Computed values

Ba₂SCl₂ (P3̄m1)
functional: optB88-vdW
E_form: -2.65 eV atom⁻¹

In₂GaSbAs₂ (Imm2)
functional: r2SCAN
computed VBM–CBM gap: 0.16 eV